Calculated properties

TiFe₆Ge₄Si₂ (space group P6/mmm, No. 191), uniaxial [11̄00] strain of +1.5% / PBEsol (remark: doubtful) / net moment 0.00 μB per atom